phonons alone in r²SCAN, at 300 K gives Pt4ZnGaSi in P4/mmm an electron mean free path λ at 300 K (r2SCAN) of 27.0 nm.

phonons alone in r²SCAN, at 300 K predicts that LaCu3Al2 in Cmmm has an electron mean free path λ at 300 K (r2SCAN) of 9.0 nm.

phonons alone in r²SCAN, at 300 K predicts that AcAg in Pm-3m has an electron mean free path λ at 300 K (r2SCAN) of 8.0 nm.

phonons alone in r²SCAN, at 300 K predicts that half-Heusler MgAgSb has an electron mean free path λ at 300 K (r2SCAN) of 17.2 nm.

phonons alone in r²SCAN, at 300 K gives HfRh2Be in Fm-3m an electron mean free path λ at 300 K (r2SCAN) of 32.4 nm.

phonons alone in r²SCAN, at 300 K gives LaRuSi3 in I4mm an electron mean free path λ at 300 K (r2SCAN) of 6.9 nm.

phonons alone in r²SCAN, at 300 K predicts that TiGePo in P4/nmm has an electron mean free path λ at 300 K (r2SCAN) of 13.5 nm.

phonons alone in r²SCAN, at 300 K predicts that TiNbMoB2 in Pmc2_1 has an electron mean free path λ at 300 K (r2SCAN) of 19.0 nm.

phonons alone in r²SCAN, at 300 K gives ThCo2B2 in I4/mmm an electron mean free path λ at 300 K (r2SCAN) of 10.8 nm.

phonons alone in r²SCAN, at 300 K predicts that YPd2Si2 in I4/mmm has an electron mean free path λ at 300 K (r2SCAN) of 8.5 nm.

phonons alone in r²SCAN, at 300 K gives AlTi4N3 in P-6m2 an electron mean free path λ at 300 K (r2SCAN) of 14.1 nm.

phonons alone in r²SCAN, at 300 K predicts that CaSiH in Cmcm has an electron mean free path λ at 300 K (r2SCAN) of 7.1 nm.

phonons alone in r²SCAN, at 300 K predicts that Nb2GaC MAX phase has an electron mean free path λ at 300 K (r2SCAN) of 6.0 nm.

phonons alone in r²SCAN, at 300 K gives YThGa4 in P6/mmm an electron mean free path λ at 300 K (r2SCAN) of 5.4 nm.

phonons alone in r²SCAN, at 300 K gives Nb4AlGeC2 in P-6m2 an electron mean free path λ at 300 K (r2SCAN) of 9.3 nm.

phonons alone in r²SCAN, at 300 K gives SrCuSi in P63/mmc an electron mean free path λ at 300 K (r2SCAN) of 7.1 nm.

phonons alone in r²SCAN, at 300 K predicts that NaMg2Pd2Pt in P4/mmm has an electron mean free path λ at 300 K (r2SCAN) of 42.7 nm.

phonons alone in r²SCAN, at 300 K predicts that LiPd2Cd in P4/mmm has an electron mean free path λ at 300 K (r2SCAN) of 29.7 nm.

phonons alone in r²SCAN, at 300 K predicts that Li2PtP in R-3m has an electron mean free path λ at 300 K (r2SCAN) of 6.6 nm.

phonons alone in r²SCAN, at 300 K gives CaCuGa in Imm2 an electron mean free path λ at 300 K (r2SCAN) of 8.6 nm.

phonons alone in r²SCAN, at 300 K predicts that ScMgRhPt in F-43m has an electron mean free path λ at 300 K (r2SCAN) of 21.4 nm.

phonons alone in r²SCAN, at 300 K predicts that LaAuGeH in P-3m1 has an electron mean free path λ at 300 K (r2SCAN) of 4.4 nm.

phonons alone in r²SCAN, at 300 K gives LiOsAl2 in P4/mmm an electron mean free path λ at 300 K (r2SCAN) of 12.5 nm.

phonons alone in r²SCAN, at 300 K gives Sc3Be2Si2As in P-6m2 an electron mean free path λ at 300 K (r2SCAN) of 14.1 nm.